Relaxed structures from a DFT study of Ta on Si's site at the 90° Shockley partial in Si (Fd-3m)

They can include metastable forms and reference structures, such as a clean host or a free molecule. Learned potentials proposed many of the starting structures, and made any amorphous part.

The defect in the dipole's cell (Si575Ta, net moment 1 μB), relaxed in r2SCAN:
576
Lattice="18.8433 -18.9121 -0.0004 21.0148 18.9121 -0.0003 0 0 15.3992" pbc="T T T"
Si 16.449 -13.003 0.04
Si 23.084 -12.993 0.043
Si 18.665 -12.211 0.035
Si 25.256 -12.158 0.038
Si 11.927 -9.868 0.026
Si 7.477 -6.665 0.046
Si 9.707 -5.795 0.043
Si 30.704 3.331 0.038
Si 30.714 5.759 0.034
Si 32.942 6.639 0.04
Si 26.255 9.05 0
Si 28.496 9.846 0.027
Si 21.753 12.209 0.031
Si 17.328 13.013 0.025
Si 23.969 12.994 0.043
Si 21.011 -16.155 0.095
Si 16.544 -15.362 0.075
Si 9.698 -3.376 0.065
Si 31.769 -2.861 0.086
Si 5.07 -2.752 0.103
Si 37.905 -0.398 0.148
Si 35.344 2.738 0.083
Si 8.652 2.901 0.127
Si 4.343 3.566 0.098
Si 17.221 15.361 0.065
Si 23.873 15.354 0.083
Si 19.403 16.161 0.076
Si 2.49 0.4 0.182
Si 35.62 0.381 0.184
Si 4.747 -0.395 0.254
Si 31.275 -0.595 0.488
Si 9.098 0.622 0.529
Si 11.367 0.633 1.424
Si 29.038 -0.616 1.496
Si 15.749 -0.393 1.697
Si 26.425 -3.594 1.828
Si 13.15 -3.475 1.824
Si 19.892 -3.543 1.84
Si 28.637 -2.903 1.807
Si 15.451 -2.74 1.823
Si 22.125 -2.739 1.839
Si 22.385 -0.387 1.795
Si 18.012 0.401 1.767
Si 24.629 0.41 1.769
Si 18.284 2.753 1.821
Si 24.959 2.752 1.846
Si 11.78 2.917 1.784
Si 13.994 3.606 1.804
Si 20.523 3.55 1.837
Si 14.052 5.947 1.842
Si 15.293 -9.846 1.926
Si 21.944 -9.848 1.919
Si 28.52 -9.795 1.871
Si 17.524 -9.059 1.917
Si 24.139 -9.041 1.912
Si 30.736 -6.786 1.868
Si 17.556 -6.696 1.878
Si 24.159 -6.698 1.876
Si 32.911 -5.965 1.944
Si 13.085 -5.858 1.878
Si 19.787 -5.903 1.874
Si 26.364 -5.93 1.857
Si 27.257 3.493 1.861
Si 20.628 5.91 1.87
Si 27.331 5.867 1.896
Si 29.596 6.613 1.95
Si 16.253 6.729 1.854
Si 22.862 6.698 1.883
Si 9.687 6.801 1.863
Si 16.267 9.08 1.879
Si 22.896 9.061 1.917
Si 11.903 9.813 1.869
Si 25.13 9.842 1.93
Si 18.473 9.859 1.908
Si 18.433 12.212 1.943
Si 17.691 -16.149 2.006
Si 19.889 -15.355 2.009
Si 13.09 -13.027 1.971
Si 19.784 -12.999 1.965
Si 15.316 -12.217 1.959
Si 21.982 -12.202 1.961
Si 10.815 -9.036 1.952
Si 10.828 -6.628 1.956
Si 6.32 -5.894 1.977
Si 32.852 -3.637 1.997
Si 6.249 -3.52 2.014
Si 34.986 -2.761 2.012
Si 8.469 -2.652 2.026
Si 31.955 2.648 2.002
Si 5.442 2.767 2.034
Si 34.176 3.514 1.997
Si 7.57 3.661 2.04
Si 7.509 5.993 1.969
Si 29.611 9.021 1.951
Si 25.107 12.213 1.963
Si 20.633 13.003 1.957
Si 20.528 15.359 1.994
Si 22.728 16.147 2.01
Si 1.402 -0.405 2.086
Si 39 0.401 2.066
Si 34.608 -0.418 2.163
Si 5.816 0.42 2.201
Si 32.325 0.314 2.33
Si 8.095 -0.312 2.387
Si 12.379 -0.301 3.421
Si 28.047 0.311 3.497
Si 25.754 -0.398 3.641
Si 14.674 0.412 3.597
Si 29.646 -3.747 3.75
Si 25.422 -2.741 3.744
Si 12.027 -2.646 3.741
Si 19.08 -0.396 3.708
Si 21.334 0.41 3.728
Si 14.999 2.759 3.723
Si 17.218 3.557 3.748
Si 10.776 3.761 3.736
Si 18.638 -9.844 3.847
Si 25.225 -9.825 3.841
Si 14.17 -9.052 3.847
Si 20.852 -9.05 3.84
Si 27.421 -9.049 3.798
Si 14.198 -6.671 3.808
Si 20.883 -6.691 3.803
Si 27.423 -6.729 3.784
Si 29.641 -6.05 3.781
Si 16.452 -5.903 3.799
Si 23.097 -5.888 3.797
Si 16.55 -3.539 3.756
Si 23.2 -3.531 3.762
Si 18.81 -2.748 3.761
Si 28.398 2.655 3.762
Si 21.604 2.762 3.765
Si 23.865 3.55 3.775
Si 17.315 5.92 3.783
Si 23.967 5.912 3.808
Si 10.78 6.066 3.776
Si 12.998 6.748 3.776
Si 19.536 6.702 3.798
Si 26.221 6.678 3.823
Si 13 9.068 3.797
Si 19.565 9.06 3.831
Si 15.197 9.842 3.825
Si 21.783 9.849 3.846
Si 21.008 -16.155 3.941
Si 16.558 -15.352 3.926
Si 16.458 -12.993 3.889
Si 23.083 -12.994 3.893
Si 18.673 -12.205 3.885
Si 25.255 -12.159 3.888
Si 11.931 -9.855 3.877
Si 7.477 -6.663 3.897
Si 9.707 -5.794 3.894
Si 9.698 -3.375 3.916
Si 31.777 -2.886 3.94
Si 5.068 -2.754 3.95
Si 35.363 2.753 3.933
Si 30.73 3.381 3.897
Si 4.341 3.566 3.947
Si 30.72 5.792 3.887
Si 32.951 6.659 3.891
Si 26.254 9.057 3.854
Si 28.496 9.848 3.878
Si 15.169 12.171 3.86
Si 21.75 12.21 3.879
Si 17.343 12.999 3.878
Si 23.968 12.993 3.892
Si 17.249 15.35 3.923
Si 23.87 15.353 3.93
Si 19.425 16.157 3.932
Si 37.959 -0.397 4.007
Si 2.486 0.399 4.016
Si 35.706 0.399 4.049
Si 8.65 2.898 3.978
Si 4.743 -0.396 4.095
Si 31.329 -0.611 4.317
Si 9.095 0.619 4.381
Si 29.096 -0.609 5.344
Si 11.363 0.632 5.276
Si 15.746 -0.392 5.551
Si 22.44 -0.387 5.639
Si 18.007 0.403 5.622
Si 24.715 0.399 5.605
Si 11.778 2.915 5.636
Si 28.52 -9.793 5.72
Si 30.734 -6.774 5.72
Si 17.561 -6.691 5.728
Si 24.167 -6.691 5.725
Si 13.085 -5.857 5.729
Si 19.794 -5.899 5.724
Si 26.372 -5.92 5.705
Si 26.44 -3.581 5.672
Si 13.149 -3.475 5.675
Si 19.902 -3.538 5.688
Si 28.656 -2.892 5.654
Si 15.449 -2.739 5.675
Si 22.14 -2.734 5.685
Si 24.979 2.747 5.689
Si 18.283 2.756 5.673
Si 27.276 3.481 5.691
Si 13.992 3.606 5.657
Si 20.523 3.553 5.693
Si 14.051 5.946 5.699
Si 20.627 5.912 5.723
Si 27.34 5.859 5.739
Si 16.253 6.725 5.72
Si 22.862 6.698 5.737
Si 9.686 6.803 5.713
Si 11.901 9.821 5.72
Si 13.099 -13.019 5.82
Si 19.789 -12.995 5.816
Si 15.324 -12.211 5.81
Si 21.986 -12.198 5.812
Si 15.297 -9.84 5.776
Si 21.948 -9.843 5.77
Si 17.528 -9.055 5.767
Si 10.816 -9.033 5.805
Si 24.144 -9.035 5.762
Si 10.828 -6.627 5.808
Si 32.921 -5.987 5.792
Si 6.319 -5.892 5.827
Si 32.872 -3.666 5.837
Si 31.974 2.661 5.847
Si 34.192 3.524 5.848
Si 7.508 5.994 5.819
Si 29.599 6.621 5.804
Si 29.612 9.026 5.805
Si 16.27 9.074 5.761
Si 22.895 9.062 5.77
Si 25.129 9.842 5.784
Si 18.475 9.854 5.763
Si 18.44 12.205 5.799
Si 25.105 12.214 5.815
Si 20.639 13 5.811
Si 17.7 -16.145 5.858
Si 19.896 -15.35 5.86
Si 6.246 -3.518 5.864
Si 34.999 -2.77 5.856
Si 8.467 -2.652 5.876
Si 1.432 -0.402 5.938
Si 39.049 0.411 5.916
Si 5.44 2.767 5.883
Si 7.568 3.661 5.889
Si 20.537 15.355 5.852
Si 22.735 16.147 5.864
Si 34.662 -0.421 5.994
Si 32.399 0.33 6.117
Si 5.805 0.419 6.05
Si 8.087 -0.312 6.237
Si 12.375 -0.303 7.272
Si 28.145 0.308 7.399
Si 14.667 0.41 7.447
Si 25.824 -0.401 7.505
Si 27.425 -9.041 7.648
Si 27.43 -6.72 7.632
Si 29.644 -6.027 7.636
Si 16.453 -5.903 7.648
Si 23.104 -5.883 7.647
Si 29.658 -3.719 7.607
Si 16.553 -3.539 7.605
Si 23.211 -3.526 7.61
Si 18.816 -2.748 7.608
Si 25.436 -2.735 7.592
Si 12.025 -2.647 7.591
Si 19.096 -0.396 7.551
Si 21.362 0.405 7.567
Si 28.416 2.656 7.598
Si 14.997 2.755 7.574
Si 21.617 2.758 7.614
Si 23.884 3.538 7.624
Si 17.217 3.551 7.601
Si 10.775 3.766 7.587
Si 17.318 5.91 7.639
Si 10.78 6.073 7.628
Si 12.997 6.759 7.628
Si 16.462 -12.993 7.74
Si 23.086 -12.991 7.744
Si 18.676 -12.203 7.736
Si 25.258 -12.154 7.738
Si 11.933 -9.859 7.729
Si 18.641 -9.843 7.697
Si 25.229 -9.82 7.691
Si 14.17 -9.054 7.697
Si 20.856 -9.047 7.691
Si 7.475 -6.662 7.748
Si 14.199 -6.672 7.658
Si 20.889 -6.688 7.653
Si 9.706 -5.793 7.744
Si 30.736 3.364 7.75
Si 30.728 5.782 7.735
Si 23.972 5.903 7.657
Si 19.536 6.704 7.651
Si 26.228 6.661 7.672
Si 32.955 6.651 7.742
Si 26.256 9.046 7.706
Si 12.997 9.083 7.652
Si 19.567 9.062 7.686
Si 28.495 9.849 7.729
Si 15.186 9.878 7.695
Si 21.784 9.851 7.698
Si 21.752 12.211 7.734
Si 17.342 12.996 7.728
Si 23.969 12.996 7.745
Si 21.011 -16.154 7.794
Si 16.562 -15.351 7.779
Si 9.696 -3.375 7.766
Si 31.813 -2.912 7.774
Si 5.069 -2.751 7.803
Si 37.998 -0.394 7.843
Si 35.369 2.749 7.783
Si 8.649 2.901 7.828
Si 4.343 3.568 7.798
Si 15.148 12.223 7.75
Si 17.247 15.34 7.776
Si 23.873 15.356 7.785
Si 19.423 16.156 7.783
Si 2.486 0.401 7.881
Si 35.765 0.406 7.868
Si 4.743 -0.394 7.954
Si 31.473 -0.622 8.082
Si 9.091 0.621 8.23
Si 11.361 0.632 9.125
Si 29.285 -0.584 9.253
Si 15.746 -0.394 9.395
Si 26.462 -3.564 9.515
Si 13.149 -3.476 9.524
Si 19.903 -3.542 9.536
Si 28.675 -2.847 9.519
Si 15.449 -2.741 9.522
Si 22.144 -2.738 9.533
Si 22.448 -0.392 9.489
Si 18.009 0.399 9.462
Si 24.736 0.385 9.452
Si 24.995 2.735 9.546
Si 18.285 2.751 9.521
Si 11.777 2.915 9.485
Si 27.302 3.453 9.539
Si 13.99 3.605 9.505
Si 20.524 3.551 9.537
Si 14.051 5.945 9.545
Si 15.289 -9.856 9.625
Si 21.952 -9.84 9.62
Si 28.525 -9.778 9.572
Si 17.522 -9.064 9.617
Si 24.149 -9.028 9.612
Si 17.557 -6.698 9.577
Si 24.177 -6.682 9.575
Si 30.736 -6.741 9.58
Si 13.085 -5.859 9.578
Si 19.791 -5.903 9.572
Si 26.384 -5.904 9.553
Si 27.344 5.841 9.595
Si 20.629 5.911 9.571
Si 29.596 6.616 9.643
Si 16.253 6.724 9.567
Si 22.863 6.698 9.583
Si 9.689 6.814 9.564
Si 16.271 9.072 9.607
Si 22.897 9.061 9.618
Si 11.903 9.847 9.574
Si 25.13 9.842 9.631
Si 18.473 9.86 9.615
Si 17.701 -16.148 9.711
Si 19.897 -15.351 9.711
Si 13.084 -13.059 9.669
Si 19.79 -12.995 9.668
Si 15.312 -12.232 9.659
Si 21.987 -12.195 9.663
Si 10.816 -9.036 9.654
Si 10.828 -6.628 9.657
Si 6.319 -5.891 9.679
Si 32.892 -5.873 9.682
Si 6.247 -3.517 9.716
Si 34.985 -2.786 9.703
Si 8.467 -2.651 9.727
Si 31.966 2.538 9.671
Si 5.443 2.77 9.734
Si 34.178 3.469 9.713
Si 7.571 3.667 9.74
Si 7.512 6 9.669
Si 29.612 9.025 9.655
Si 18.436 12.212 9.655
Si 25.107 12.214 9.664
Si 20.636 13.003 9.664
Si 20.535 15.358 9.705
Si 22.733 16.15 9.717
Si 32.781 -3.512 9.801
Si 1.416 -0.401 9.802
Si 34.789 -0.435 9.819
Si 39.022 0.405 9.791
Si 32.543 0.182 9.941
Si 5.809 0.422 9.904
Si 8.089 -0.311 10.089
Si 12.376 -0.303 11.119
Si 28.082 0.267 11.266
Si 14.671 0.409 11.294
Si 12.026 -2.647 11.44
Si 25.783 -0.453 11.375
Si 19.085 -0.399 11.393
Si 21.343 0.406 11.401
Si 14.998 2.755 11.421
Si 17.219 3.55 11.447
Si 10.775 3.765 11.436
Si 18.636 -9.849 11.546
Si 25.239 -9.805 11.541
Si 14.165 -9.063 11.546
Si 20.85 -9.053 11.539
Si 27.436 -9.01 11.497
Si 14.195 -6.678 11.507
Si 20.882 -6.695 11.502
Si 27.45 -6.68 11.485
Si 29.664 -5.952 11.49
Si 16.449 -5.908 11.497
Si 23.098 -5.895 11.496
Si 29.707 -3.622 11.468
Si 16.551 -3.543 11.453
Si 23.201 -3.541 11.462
Si 18.813 -2.752 11.455
Si 25.435 -2.783 11.452
Si 28.401 2.614 11.485
Si 21.612 2.757 11.457
Si 23.877 3.542 11.464
Si 17.319 5.909 11.486
Si 23.971 5.905 11.503
Si 10.781 6.072 11.475
Si 19.537 6.703 11.499
Si 26.226 6.666 11.516
Si 12.997 6.755 11.473
Si 12.998 9.078 11.493
Si 19.567 9.062 11.535
Si 15.186 9.875 11.532
Si 21.784 9.85 11.546
Si 21.013 -16.151 11.646
Si 16.56 -15.36 11.629
Si 16.454 -13.003 11.591
Si 23.091 -12.985 11.593
Si 18.669 -12.209 11.586
Si 25.263 -12.143 11.587
Si 11.926 -9.869 11.576
Si 7.476 -6.663 11.598
Si 9.707 -5.794 11.594
Si 9.697 -3.375 11.615
Si 31.646 -2.332 11.593
Si 35.371 2.724 11.638
Si 30.76 3.34 11.582
Si 4.346 3.572 11.648
Si 30.711 5.784 11.578
Si 32.95 6.634 11.589
Si 26.256 9.049 11.551
Si 28.495 9.848 11.578
Si 15.144 12.217 11.574
Si 21.752 12.211 11.583
Si 17.334 13.008 11.584
Si 23.969 12.995 11.594
Si 17.238 15.357 11.63
Si 23.872 15.356 11.635
Si 19.418 16.157 11.637
Si 5.069 -2.751 11.654
Si 37.96 -0.398 11.731
Si 2.486 0.402 11.734
Ta 30.722 0.51 11.671
Si 8.651 2.9 11.677
Si 4.743 -0.393 11.804
Si 35.702 0.379 11.789
Si 9.095 0.621 12.08
Si 11.364 0.632 12.974
Si 15.746 -0.395 13.244
Si 29.049 -0.594 13.286
Si 22.413 -0.393 13.32
Si 18.009 0.398 13.31
Si 24.678 0.395 13.292
Si 11.779 2.916 13.334
Si 28.524 -9.78 13.416
Si 30.733 -6.754 13.406
Si 17.553 -6.702 13.427
Si 24.161 -6.697 13.427
Si 13.084 -5.86 13.427
Si 19.787 -5.907 13.421
Si 26.366 -5.928 13.412
Si 26.431 -3.596 13.399
Si 13.15 -3.477 13.373
Si 19.896 -3.545 13.384
Si 32.75 -3.452 13.43
Si 28.633 -2.888 13.388
Si 15.45 -2.742 13.371
Si 22.135 -2.742 13.381
Si 18.285 2.749 13.368
Si 24.974 2.741 13.385
Si 27.278 3.468 13.411
Si 13.992 3.605 13.353
Si 20.523 3.55 13.384
Si 27.336 5.85 13.436
Si 14.052 5.945 13.392
Si 20.629 5.91 13.419
Si 16.254 6.724 13.413
Si 22.863 6.698 13.431
Si 9.689 6.813 13.41
Si 16.27 9.072 13.447
Si 11.904 9.838 13.412
Si 13.07 -13.069 13.521
Si 19.786 -12.998 13.517
Si 15.301 -12.24 13.509
Si 21.984 -12.201 13.512
Si 15.284 -9.862 13.475
Si 21.946 -9.847 13.469
Si 17.517 -9.069 13.466
Si 10.815 -9.039 13.503
Si 24.141 -9.039 13.462
Si 10.828 -6.63 13.505
Si 6.32 -5.892 13.527
Si 32.865 -5.834 13.451
Si 34.953 -2.753 13.547
Si 31.925 2.551 13.541
Si 34.157 3.456 13.534
Si 7.512 5.999 13.518
Si 29.594 6.605 13.506
Si 29.612 9.018 13.5
Si 22.897 9.061 13.466
Si 25.13 9.842 13.479
Si 18.473 9.86 13.463
Si 18.435 12.214 13.501
Si 25.107 12.214 13.513
Si 20.636 13.002 13.512
Si 17.698 -16.15 13.563
Si 19.894 -15.353 13.562
Si 6.248 -3.518 13.565
Si 8.469 -2.651 13.576
Si 39.025 0.405 13.646
Si 5.444 2.77 13.583
Si 7.572 3.666 13.589
Si 20.533 15.357 13.554
Si 22.731 16.148 13.566
Si 1.418 -0.403 13.654
Si 34.513 -0.427 13.675
Si 32.124 0.143 13.752
Si 5.812 0.422 13.753
Si 8.092 -0.311 13.938
Si 12.379 -0.303 14.969
Si 27.909 0.325 15.115
Si 14.673 0.409 15.145
Si 19.083 -0.398 15.244
Si 25.667 -0.407 15.235
Si 27.421 -9.05 15.348
Si 27.423 -6.732 15.337
Si 29.641 -6.056 15.335
Si 16.45 -5.907 15.346
Si 23.09 -5.895 15.347
Si 29.648 -3.756 15.311
Si 16.551 -3.541 15.303
Si 23.184 -3.54 15.317
Si 18.812 -2.751 15.306
Si 25.4 -2.754 15.305
Si 12.027 -2.647 15.289
Si 21.34 0.407 15.255
Si 28.363 2.647 15.341
Si 14.999 2.755 15.27
Si 21.608 2.758 15.307
Si 17.22 3.548 15.296
Si 23.871 3.544 15.316
Si 10.777 3.767 15.284
Si 17.32 5.907 15.331
Si 10.781 6.073 15.323
Si 19.537 6.702 15.347
Si 12.999 6.757 15.32
Si 12.998 9.08 15.337
Si 18.633 -9.851 15.396
Si 25.225 -9.825 15.391
Si 14.165 -9.06 15.395
Si 20.848 -9.055 15.389
Si 14.196 -6.676 15.356
Si 20.877 -6.697 15.352
Si 23.969 5.907 15.352
Si 26.224 6.669 15.367
Si 19.568 9.06 15.381
Si 21.785 9.849 15.395
Si 15.179 9.897 15.356
Si 15.131 12.25 15.373
